Computed values

| compound | system | theory | remark | result |
|---|---|---|---|---|
| hydroxylated wurtzite ZnO(0001) with 5.6×10¹⁴ cm⁻² bridging OH groups | reaction O-ZnEt* + O3 → O-Zn(OOOEt)* (oxidant's insertion; following O-H* + ZnEt2 → O-ZnEt* + C2H6; the grafted Zn is bonded to one O and one OH of the surface), 1.08 nm² surface cell | r2SCAN+rVV10 | the polar slab has an unscreened field | Zn-O bond length of the newly formed bond in the product 1.86 Å; C-O bond length of the newly formed bond in the product 1.43 Å |
| hydroxylated bixbyite In2O3(111) with 3.4 bridging OH/nm² | reaction O-H* + O-ZnEt* → (O)2Zn* + C2H6 (later ligand exchange; following O-H* + ZnEt2 → O-ZnEt* + C2H6; the grafted Zn is bonded to one O and one OH of the surface), 1.78 nm² surface cell | r2SCAN+rVV10 | may be largely strain | Zn-O bond length of the newly formed bond in the product 1.88 Å |